First-principles data

formula	symmetry	method	result
Fe₂CoGe	F4̄3m	DFT (r2SCAN)	interband ε2 (0.5 eV) 12; interband ε2 (0.75 eV) 3.6; interband ε2 (1 eV) 6.6; interband ε2 (1.25 eV) 15; interband ε2 (1.5 eV) 24; interband ε2 (2 eV) 24
Ba2ThPuS6	P21/c	r²SCAN+rVV10	electrons per atom (filled shells, Ba 5p) 6.0; band centre from the valence band top (filled shells, Ba 5p) -12.03 eV; electrons per atom (filled shells, Th 6d) 2.3; electrons per atom (filled shells, Th 5f) 0.7; band centre from the valence band top (filled shells, Th 5f) -1.23 eV; electrons per atom (filled shells, Pu 6d) 2.5
Y₂Al	Pnma	DFT (r2SCAN)	plasma frequency 2.34 eV; rms Fermi velocity 2.72 ×10⁵ m/s; resistivity times mean free path 25.4 ×10⁻¹⁶ Ω m²; lowest plasma frequency 2.09 eV; highest plasma frequency 2.55 eV; resistivity times mean free path along best axis 22.1 ×10⁻¹⁶ Ω m²
Fe₇Ir	P4/mmm	DFT (r2SCAN)	states at the Fermi level 0.63 per eV per atom